magnesium oxide, nearest-neighbor N_O–Vac_O pair, charge 0, spin 1/2, about C2v symmetry, nucleus: Mg with 5 O at 2.02 to 2.09 Å, with the most spin, mean of 2 alike
functional: HSE
remark: the isotropic part lacks core polarization
smallest-magnitude principal value of the ²⁵Mg hyperfine tensor: -12.2 MHz
²⁵Mg principal hyperfine coupling constant of intermediate magnitude: -12.2 MHz
magnesium-25 hyperfine interaction along the principal axis of strongest coupling: -16.9 MHz